DFT-r2SCAN predicts that hcp-Ru STGB (10-12)[1-210] with Cr solute (replacing the least crowded ruthenium atom, one solute atom for every 0.69 nm²) (remark: this method missed its lab check) has a segregation energy from a substitutional site in bulk Ru (negative if bound) of -0.03 eV.